LaPdAs2 [Cmcm] was studied in r²SCAN, where its plasma energy equals 4.61 eV, its root-mean-square Fermi velocity equals 6.55 ×10⁵ m/s, its interconnect figure of merit ρλ equals 16.9 ×10⁻¹⁶ Ω m², its lowest plasma frequency ωp equals 2.26 eV, its largest principal plasma frequency equals 6.51 eV and its product of bulk resistivity and mean free path (ρ0λ) along the optimal axis equals 9.42 ×10⁻¹⁶ Ω m².